Computed values

Ir on Ga's site in wurtzite GaN in P63mc (charge 0, spin 1, about Cs symmetry, nucleus: Ga with 4 N at 1.93 to 1.96 Å, 3.2 Å from the atom with the most spin) was studied in PBEsol on HSE06 geometries (remark: the isotropic part lacks core polarization), where its ⁶⁹Ga isotropic hyperfine coupling equals -11.1 MHz and its Ga-69 dipolar hyperfine constant A$_{dip}$ (A∥ = A$_{iso}$ + 2A_dip) equals 0.71 MHz.
Ti$_\text{Ga}$ in beta-gallia (charge 0, spin 1/2, on the Ga site with 6 O at a mean 2.00 Å, about Cs symmetry, nucleus: Ga with 4 O at 1.83 to 1.86 Å, 3.45 Å from the atom with the most spin, mean of 2 alike) was studied in r²SCAN on HSE06 geometries (remark: rough, as it's sensitive to the k-mesh; the isotropic part lacks core polarization; in a test radical the isotropic part was over 25% off the all-electron value), where its ⁶⁹Ga isotropic hyperfine coupling equals 4.71 MHz and its Ga-69 dipolar hyperfine constant A$_{dip}$ (A∥ = A$_{iso}$ + 2A_dip) equals 0.50 MHz.